Task: estimate the LAK on r2SCAN geometries result for a Zn atom (bonded to 5 O at 1.98 to 2.21 Å) in amorphous ternary oxide containing indium and zinc in a mole ratio of 1 to 5 (no defects, quench #1) (remark: such values missed their lab check; a learned potential made the glass; the sign means little, as η is near 1).
Answer: electric quadrupole interaction constant C_Q(⁶⁷Zn) -20.9 MHz

Q: What does r2SCAN+rVV10 give for a free-standing (011) film of 6 cation layers cut from polar orthorhombic (Pca21) Hf0.5Zr0.5O2 (polar axis c, Hf and Zr in alternate planes, with 1 × (OH⁻ added on the positive face and H⁺ added on the negative face) per 37 Å² cell) (remark: not checked against measurements)?
A: The polar displacement at the film centre normalised to bulk, projected on the bulk polarisation direction is 109 %, the abs. IP polar displacement, cations vs. anions, film center is 0.228 Å and the polar cation shift u⊥ w.r.t. anions (film center, toward the + face) is 0.218 Å.

Task: estimate the r²SCAN result for an O atom (bonded to 4 Zn; 3.80 Å from the defect) at an O vacancy holding two H (charge 0; as two H on metals; the missing O was bonded to 1 Ga and 2 Zn; nearest metals Zn at 1.8 Å, Zn at 1.9 Å, Ga at 2.4 Å, Zn at 3.3 Å and Ga at 3.3 Å) in amorphous In-Ga-Zn oxide (In:Ga:Zn = 1:1:4) (remark: not checked against measurements; a learned potential made the glass; with the core hole its sign may differ).
Answer: O 1s binding energy shift in the initial-state approximation, relative to the O mean in the pristine film -0.53 eV and O 1s binding energy shift in the initial-state approximation, relative to the same atom without the defect -0.07 eV

Q: What does r²SCAN give for vacancy-compensated Al-doped Pca2₁ HfO₂, Al on 6.25% of cation sites and vacancies on 1.56% of O sites ((111) layer under equibiaxial strain of -1%, one Hf₃₀Al₂O₆₃ special quasi-random cell, domain-wall-free switching with interchange of spacer and polar sublayers) (remark: not checked against measurements; another path to the same state is lower)?
A: The ferroelectric switching barrier is 40.0 meV per formula unit.

Q: What does B2GP-PLYP-D3(BJ)//ωB97X-D3(BJ) give for the gas-phase dissociative ionization e⁻ + Al(C5Me5)Me2 → AlMe2⁺ + C5Me5 + 2 e⁻ (remark: not checked against measurements)?
A: The 0 K thermochemical threshold energy is 9.39 eV.

Task: estimate the rev-vdW-DF2//r2SCAN+rVV10 result for the reaction NH2* + aniline → NHPh* + NH3 (surface group's replacement) on Si(100)-(2×1) with one Si–NH₂ and one Si–H on every dimer (same-side NH₂ ordering along the row) (periodic cell with a 1.18 nm² cross section) (remark: not checked against measurements).
Answer: activation energy Ea measured from the adsorbed state 1.30 eV, ΔETS (vs. separated reactants) 0.69 eV, activation barrier for the reverse reaction, starting from the adsorbed products 1.26 eV and overall energy barrier including desorption (largest rise from any state to a subsequent one) 1.30 eV

Q: What does r2SCAN-D4//ωB97X-D3(BJ) give for Cl⁻ formation from gas-phase PCl by electron attachment with loss of atomic P (remark: not checked against measurements)?
A: The 0 K thermochemical threshold energy is -0.07 eV.

Q: What does HSE give for rhenium replacing gallium in wurtzite gallium nitride [P6₃mc] (remark: a further charge may be stable)?
A: The lowest stable net charge is 0.00 e.

Task: estimate the r2SCAN+rVV10//rev-vdW-DF2 result for atomic hydrogen bound to Rh(111) in the presence of 1.3 preadsorbed Cp ligands per nm² (simulation cell of 1.57 nm² in the surface plane) (remark: the same calculation in rev-vdW-DF2 missed its lab check on clean surfaces; the slab's lower magnetic state isn't used; the clean surface's cell may differ in width).
Answer: ΔΔE_ads vs. clean surface (positive = weaker binding) 0.00 eV

Q: What does r2SCAN+rVV10 give for the Wulff shape of tetragonal (P42/nmc) HfO2 (indexed on the primitive cell, bare, built from the faces (001), (100), (101), (110), (112)) (remark: not checked against measurements)?
A: The area share of the (101) faces is 76 %, the area share of the (001) faces is 8 %, the area share of the (110) faces is 6 %, the area share of the (100) faces is 10 % and the area share of the (112) faces is 0.0 %.

Q: What does rev-vdW-DF2//r2SCAN+rVV10 give for the reaction N-[C6H12BO2]* + MoO2Cl2 → N-MoOCl2(O[C6H12BO2])* at a full inhibitor layer of pinacolborane (bound by HBpin + H* → BC6H12O2* + H2; 1.7 per nm²) on amorphous Si3N4 with 4.3 NH2 and 4.3 NH per nm² (1.16 nm² cell) (remark: not checked against measurements; its edge-sharing tetrahedra may be unusually reactive; one patch of a glass that a learned potential made; the slab has a lower form)?
A: The saddle-point energy relative to the isolated reactants is 0.77 eV, the activation barrier relative to the adsorbed state is 1.39 eV and the E(adsorbed products) − E(separated reactants) is -0.46 eV.

Task: estimate the r2SCAN+rVV10 result for the etch step (*GeF)(*Si)2SiF + HF(g) → (*GeF)(*Si)SiF2 + *SiH (HF breaking the Si-Si back bond) on F-covered Si₀.₅Ge₀.₅(100) surface (2×1, 1 F on each dimer atom) (initial d(Si–F) = 1.60 Å, d(Si–Si) = 2.35 and 2.36 Å, d(Si–Ge) = 2.47 Å at the reacting Si, 2.36 Å bond cleaved, 1.22 nm² supercell) (remark: its k-points omit Γ, so the gap may be too wide; one random arrangement of the alloy).
Answer: energy of the highest occupied state of the initial slab, referenced to vacuum -7.05 eV and vacuum-referenced lowest unoccupied eigenvalue of the slab prior to the step -5.64 eV

Task: estimate the r2SCAN+rVV10 result for the reaction C6H6N* + H2 → aniline + H* at a full inhibitor layer of aniline (bound by aniline + OH* → C6H6N* + H2O; 2.7 per nm²) on amorphous TiO₂ with 4.1×10¹⁴ OH/cm² (lateral cell area: 1.46 nm²) (remark: one patch of a glass that a learned potential made).
Answer: d(H–Ti) of the new bond in the product 1.71 Å

Task: estimate the B2GP-PLYP-D3(BJ)//ωB97X-D3(BJ) result for gaseous SnO(OH) (name: hydroxooxotin) (remark: not checked against measurements).
Answer: vertical ionization potential 10.27 eV, AIE (cation rearranges) 8.81 eV, E(neutral) − E(anion) with both at the neutral equilibrium geometry 2.68 eV, EA (adiabatic) 2.93 eV and vertical electron detachment energy of the anion 3.22 eV

Q: What does HSE06 on r2SCAN+rVV10 geometries give for rock salt GaN with In on 8.33% of the cation sites (stress-free, one quasi-random Ga44In4N48 cell) (remark: the same calculation in r2SCAN+rVV10 missed its lab check)?
A: The energy above the wurtzite phase is 927.3 meV per formula unit.

Q: What does r2SCAN-D4/SMD//B3LYP-D4 give for F⁻-induced Ga–O bond scission in the Ga₂O₃ model cluster GaF₂(H₂O)-OGa(OH)₂(H₂O) in water (microsolvated by 3 extra waters, 1 mol/L etchant, metal binds the entering ligand first) (remark: this method missed its lab check; the metal has fewer neighbors than in many solids, so may react far more easily than its film; the metal may hold too few waters; ωB97M-V's barriers on metals are below measured ones; forms with a further bridge, which can be much lower, were left out)?
A: The Δ‡G at 25 °C (greatest increase from the reactants or any preceding local minimum) is 32.7 kJ mol⁻¹ and the log10 k (Eyring, per bond, k in s⁻¹, 25 °C, 1 M etchant) is 7.1.